First-principles data

compound, symmetry, case, theory, remark, result
"O-substituted BP (F-43m, P-site dopant fraction 3.12%, dopant concentration 1.3×10²¹ cm⁻³)", -, "periodic array of neutral dopants, at the undoped r2SCAN lattice, site symmetry 3m, no spin-orbit coupling", HSE06 on r2SCAN geometries, not checked against measurements, M_tot per dopant 1 μB; O magnetic moment 0.03 μB; magnetic moment on the nearest neighbors of O 0.31 μB
monoclinic P21/c ZrO2 co-doped with Sr (6.25%) and W (6.25%) on the cation sublattice, -, "stress-free, one quasi-random Zr28Sr2W2O64 cell", DFT-PBEsol, -, "tr(ε^S)/3 (static, relative) 22.6; smallest principal value of εr^S (static) 18.3; middle eigenvalue of the static dielectric tensor at fixed strain 23.9; maximum principal value of the clamped static dielectric tensor (constant strain) 25.7"
amorphous Ga-Zn-O with Ga:Zn = 1:2, -, "O atom (bonded to 2 Ga and 1 Zn; 3.29 Å from the defect) at interstitial H (charge -1; as H on metal; nearest metals Zn at 1.6 Å, Zn at 2.0 Å, Zn at 2.7 Å, Zn at 2.9 Å and Zn at 3.0 Å)", DFT-r2SCAN, such values missed their lab check; a learned potential made the glass; usually not the lowest form at this charge; includes a lasting rearrangement of the glass, ¹⁷O C_Q 3.97 MHz; quadrupolar asymmetry 0.53
one adsorbed iridium atom at a step with a triangular microfacet (B type) on the (0001) surface of osmium, -, -, transition-state theory on PBEsol with r2SCAN+rVV10's prefactor, the same calculation in r2SCAN+rVV10 missed its lab check on barriers, "intralayer hop rate per path on the terrace, 25 °C 1.4 s⁻¹; intralayer hop rate per path on the terrace, 100 °C 420 s⁻¹; intralayer hop rate per path on the terrace, 250 °C 280000 s⁻¹; intralayer hop rate per path on the terrace, 400 °C 1e+07 s⁻¹"
"NH2 adsorbed on fluorinated wurtzite ZnO(0001), with 5.6 bridging F per nm²", -, "coverage 0.92 per nm², intact", r2SCAN+rVV10 in VASP, "not checked against measurements; the gap nearly closes, so it's sensitive to the cell and method; the slab has an unscreened polarization field", Ead (negative values indicate attraction to the surface) -1.16 eV
Si_2O≡Si• defect near the interface of the Al-doped HfO2/SiO2/Si(001) stack, -, "0.4 Å into the Si from interface 4, the lower (001) face of Si against SiO2, total charge 0, reaction: Si• + H2 → Si-H + H", LC-ωPBE + transition-state theory with a kT/h prefactor, "one path at one site in one model; the released atom ends up bonded, not free; an end point may not be fully relaxed; the same calculation in HSE06 missed its lab check", "log10 kr (s⁻¹, ZPE-corrected, T = 125 °C) 3.1; log10 kr (s⁻¹, ZPE-corrected, T = 400 °C) 7.4"
single Sb interstitial in amorphous sp² BN, -, "charge 0, mean over cells", DFT-r2SCAN, the glass is a bond-switching model; the guest binds to a flaw of the glass in some cells, Bader charge of Sb at the start of migration 0.65 e; net spin moment at the start of migration 1 μB; distance from Sb to its nearest atom at the start of migration 2.16 angstrom; initial-state strain energy of the glass matrix for migration 0.14 eV
Os2Al3, I4/mmm, "free-standing (110) slab, 1.76 nm thick,, 8 atomic layers", PBEsol on rescaled r2SCAN geometries, -, DOS at EF 0.709 states/(eV atom)